Calculated properties

ωB97M-V//PBE0-D3(BJ) predicts that the gas-phase reaction Zr(NiPr2)(OMe)3 → ZrH(OMe)3 + iPrN=CMe2 (remark: not checked against measurements) has a ΔH(298 K) of reaction of 163.2 kJ mol⁻¹, a ΔG_rxn at 298 K and 1 bar of 110 kJ mol⁻¹, a ΔG_rxn at 500 K and 1 bar of 71 kJ mol⁻¹ and a ΔG_rxn at 700 K and 1 bar of 31 kJ mol⁻¹.
r2SCAN-D4//ωB97X-D3(BJ) predicts that the gas-phase reaction Si(CH3)2(N(CH3)2)2 + Si(O)(OSiH3)2 → Si(CH3)2(N(CH3)2)(OSi(OSiH3)2(N(CH3)2)) (second reactant: a molecular model of a silanone, which is an Si=O; surface modeled: silica) (remark: not checked against measurements) has a molar reaction enthalpy Δ_rH at T = 298 K of -335.6 kJ mol⁻¹.
r2SCAN-D4//ωB97X-D3(BJ) predicts that the gas-phase ligand exchange MoO2I2 + SiH2Cl2 → MoO2ClI + SiH2ClI (remark: not checked against measurements) has a molar reaction enthalpy Δ_rH at T = 298 K of 16.4 kJ mol⁻¹.
ωB97M-V//ωB97X-D3(BJ) gives the gas-phase reaction Ru(C2H5)Cp(CO) + Si(OOH)(OSiH3)3 → RuH(OOSi(OSiH3)3)(C2H5)Cp(CO) (second reactant: a molecular model of a hydroperoxide; surface modeled: silica) (remark: not checked against measurements; a species has a lower, rearranged form) a molar reaction enthalpy Δ_rH at T = 298 K of -4.5 kJ mol⁻¹, a Δ_rG(100 °C, 1 bar) of 78.6 kJ mol⁻¹, a Δ_rG(200 °C, 1 bar) of 101.6 kJ mol⁻¹, a Δ_rG(300 °C, 1 bar) of 124.4 kJ mol⁻¹ and a Δ_rG(400 °C, 1 bar) of 147.2 kJ mol⁻¹.
PBE0-D3(BJ)//ωB97X-D3(BJ) gives the protonolysis reaction AlH(CH3)2(g) + N2H4(g) → Al(NH2NH)(CH3)2(g) + H2(g) a molar reaction enthalpy Δ_rH at T = 298 K of -84.0 kJ mol⁻¹.
RPBE//PBE0-D3(BJ) gives the gas-phase reaction chd → cyclo[CH2CHCHCHCHCH] + H (chd: 1,3-cyclohexadiene) an enthalpy change for the reaction at 298 K of 279.9 kJ mol⁻¹.
ωB97M(2)//PBE0-D3(BJ) predicts that the gas-phase reaction cyclo[C(CHCH2)CHCHCHCHCH] → cyclo[C(CCH)CHCHCHCHCH] + H2 (remark: not checked against measurements) has an enthalpy change for the reaction at 298 K of 172.7 kJ mol⁻¹.
PBE0-D3(BJ) gives the gas-phase reaction Zn(OiPr)2 + HF → ZnF(OiPr) + iPrOH (remark: not checked against measurements) a ΔH(298 K) of reaction of -28.5 kJ mol⁻¹ and a reaction entropy change at 298 K, 1 bar of 37 J/(mol K).
CCSD(T)//PBE0-D3(BJ) predicts that the gas-phase reaction SiH3I → SiH3 + I (remark: not checked against measurements) has an enthalpy change for the reaction at 298 K of 303.2 kJ mol⁻¹.
CCSD(T)//PBE0-D3(BJ) gives the gas-phase reaction cyclo[CH(CH3)CH2CH2CH2CH2CH2] → cyclo[CH(CH3)CH2CH2CH2CHCH] + H2 (remark: not checked against measurements) an enthalpy change for the reaction at 298 K of 121.5 kJ mol⁻¹.
r2SCAN-D4//ωB97X-D3(BJ) gives the protonolysis reaction WOF4(g) + HI(g) → WOF3I(g) + HF(g) (remark: the same calculation in ωB97M-V missed its lab check on transition metals' reaction enthalpies) a molar reaction enthalpy Δ_rH at T = 298 K of 42.8 kJ mol⁻¹.
r2SCAN-D4//ωB97X-D3(BJ) predicts that the gas-phase abstraction Ti(N(CH3)2)4 + CH3 → Ti(CH3NCH2)(N(CH3)2)3 + CH4 (remark: the same calculation in ωB97M-V missed its lab check on transition metals' reaction enthalpies) has a molar reaction enthalpy Δ_rH at T = 298 K of -60.9 kJ mol⁻¹.